According to r2SCAN, Si₂CGe (space group P-4m2, #115) has a bulk modulus of 124 GPa.